Simulation summary

rhombohedral YInN<sub>2</sub> (R-3m, no. 166) / PET-MAD-S 1.6 (machine-learned potential) / elastic constant C44 67.32 GPa / highest zone-centre vibration of the computed cell 569.7 cm⁻¹ / Poisson's ratio (Hill average) 0.302 / longitudinal speed of sound in a polycrystal 6.461 km/s / transverse speed of sound in a polycrystal 3.442 km/s / elastic Debye temperature 480.8 K